B3LYP-D4/C-PCM predicts that the first intermediate in the aqueous cleavage of the Si-As bond of SiH2(OH)-AsH2 (a cluster model of arsenic-doped silicon) by HF with H3O⁺ (3 further explicit waters, etchant at 1 mol/L, its parts already together, associative path; at this point: adduct) has a Si–As(leaving group) distance of 2.383 angstrom, a new-bond length d(Si–F) of 1.683 angstrom and an angle between the newly bound group and the leaving group at the reaction center of 100 deg.
B3LYP-D4/C-PCM predicts that the second transition state in the aqueous cleavage of the Si-As bond of SiH2(OH)-AsH2 (a cluster model of arsenic-doped silicon) by water (helped by H3PO4) (3 further explicit waters, etchant at 1 mol/L, direct path with no adduct; at this point: Si-O forms, Si-As breaks and H transfer) has a Si–As(leaving group) distance of 2.426 angstrom, an imaginary frequency magnitude of 48 1/cm, a Si···O distance for the bond being formed of 3.168 angstrom and an angle θ between the incipient bond and the bond to the leaving group (LG) of 162 deg.